r²SCAN run on CaRh2TeO6 (R3, #146) finished: electrons per atom (filled shells, Rh 4d) = 7.3, band centre from the valence band top (filled shells, Rh 4d) = -2.59 eV, electrons per atom (filled shells, Te 5s) = 1.5, band centre from the valence band top (filled shells, Te 5s) = -9.71 eV, electrons per atom (filled shells, Te 5p) = 1.9, band centre from the valence band top (filled shells, Te 5p) = -5.65 eV
r²SCAN run on LaY2Rh2 (Cmcm) finished: electrons per atom (filled shells, Rh 4d) = 8.4, band centre from the Fermi level (filled shells, Rh 4d) = -2.57 eV